First-principles data

Q: What does HSE06 ΔSCF on r²SCAN+rVV10 geometries give for a surface Al atom (bonded to 2 O, and to F and C of the adsorbate; 0.1 Å above the adsorbate-free surface's top heavy atom) beside reacted CF2 (split into CF (on Al and O) and F (on Al)) on bare a-Al<sub>2</sub>O<sub>3</sub> (areal coverage of 0.90 per square nanometer) (remark: its lab check passed, but had no case like this; one small patch, and a learned potential made the glass; other products may be lower)?
A: The Al 2p3/2 binding energy shift relative to the substrate peak is -0.48 eV.